optB88-vdW predicts that Hf4TeSe3 (C2) (remark: doubtful: it includes the strain energy of another functional's geometry) has an energy of mixing ΔE$_{mix}$ (reference states: HfSe and HfTe, both in space group I41md) of 37.75 meV atom⁻¹.
r2SCAN predicts that Hf4Te3Se (C2) has an energy of mixing ΔE$_{mix}$ (reference states: HfSe and HfTe, both in space group I41md) of 39.04 meV atom⁻¹.